* SiO2 in Ima2, +0.8% biaxial strain in the (001) plane: PBEsol (remark: doubtful) cell parameter a 9.901 Å, lattice constant b 8.713 Å, cell parameter along the c axis 5.152 Å
* TiTaNbRu3 in Pmm2, -2.25% biaxial strain in the (001) plane: PBEsol cell parameter a 2.980 Å, lattice constant b 5.958 Å, cell parameter along the c axis 9.971 Å, density 11.72 g/cm3, mean distance to the closest neighbouring atom 2.639 Å, shortest Ta–neighbor distance in the first coordination shell 2.622 Å